First-principles data

Q: What does harmonic transition-state theory on r2SCAN+rVV10//rev-vdW-DF2 give for Mo(CH3NCH2)* → Mo* + CH3NCH2* on the Mo(110) surface (remark: the same calculation in rev-vdW-DF2 missed its lab check on barriers)?
A: The log10 of the forward rate constant in s⁻¹ (200 °C) is 7.8, the log10 of the forward rate constant in s⁻¹ (300 °C) is 8.7, the log10 of the forward rate constant in s⁻¹ (400 °C) is 9.4 and the log10 of the backward rate constant in s⁻¹ (300 °C, per site at unit coverages) is 6.6.